r2SCAN+U run on Co2O3 (space group Pbcn) finished: distance to the next valence band = 0.00 eV
r2SCAN+rVV10 run on RbGaZrCl6 (space group P-31c) finished: distance to the next valence band = 0.00 eV
r2SCAN+rVV10 run on spinel Y2CdSe4 finished: elastic constant (C11) = 75.7 GPa, elastic constant (C12) = 52.0 GPa, elastic constant (C44) = 25.4 GPa
r2SCAN run on PdAg (space group Fd-3m) finished: nearest neighbours (Ag–Ag) = 2.82 Å, nearest neighbours (Pd–Pd) = 2.82 Å